F8MgO2V2 (C2/m) by HSE06 hybrid DFT -> calculated Eg (1L) 5.49 eV
BiNb (Pmma) by r2SCAN+rVV10 -> calculated Eg (1L) 0.00 eV
Mn2O8Zn (P-3) by HSE06 hybrid DFT -> calculated Eg (1L) 2.93 eV
GeI2Sc2 (R-3m) by HSE06 hybrid DFT -> calculated Eg (1L) 0.46 eV